DFT results

formula	space group	system	theory	remark	result
orthorhombic In2GaAs2Sb	Imm2, #44	+1.5% biaxial strain in (001), no Poisson relaxation	DFT (PBE)	-	avg. NN distance r_NN 2.672 angstrom; minimum first-shell coordination distance d_min of As 2.600 angstrom; largest As–ligand distance in the first coordination shell 2.713 angstrom
ZrNi6Ge3Si3	P-6m2	-	PET-OMat-S (machine-learned potential)	-	lowest optical-branch frequency at the BZ center (negative for an imaginary mode) -87.88 1/cm
zinc-blende SiGe	-	(110) biaxial strain, ε = +2.4%	Tersoff (force field)	-	lowest optical-branch frequency at the BZ center (negative for an imaginary mode) 418.5 1/cm
ZrSnS2Se2	-	2D sheet	DFT-LDA	doubtful	WF 6.2 eV
CdI2-type MgI2	-	(0001) biaxial strain, ε = +0.8%	optB88-vdW	-	calculated band gap E_g 3.3 eV
monoclinic HfTi7N8	P2/m, #10	-	r2SCAN meta-GGA	-	volume per atom 10 Å3/atom
wurtzite GeC	P63mc	-	GW (G0W0@PBEsol)	-	calculated band gap E_g 3.1 eV
rhombohedral Cr3NiO6	R3, #146	-	DFT (PBE)	not the ground state; doubtful	electronic density of states near the Fermi level (within about 0.2 eV) 0.558 states/eV per atom; spin polarization around the Fermi energy 99.42 %